Within WC, Ca2 Hf1 N4 Ta1 in P2/m is found to have a density of electronic states g(E) within roughly 0.2 eV on either side of the Fermi level of 0.189 states/eV per atom.

LaAgCdP2 in P3m1 was studied in DFT-PBEsol, where its electron effective mass equals 0.35 m₀.

NaBr3 in P-1 was studied in optB86b-vdW (remark: doubtful: it includes the strain energy of another functional's geometry), where its enthalpy of formation equals -1.05 eV per atom.

Within PET-MAD-S 1.6 (machine-learned potential), Si3 Sn1 in P$\bar{4}$m2 (at p = 2 GPa) is found to have a Tr(κ$_{L}$)/3 at 300 K of 59.95 W m⁻¹ K⁻¹, a lattice thermal conductivity perpendicular to the c axis at 300 K of 65.43 W m⁻¹ K⁻¹, a c-axis κ$_{lat}$ at 300 K of 48.98 W m⁻¹ K⁻¹ and an isotropic average of the lattice thermal conductivity tensor at 300 K in the absence of isotopic disorder of 67.10 W m⁻¹ K⁻¹.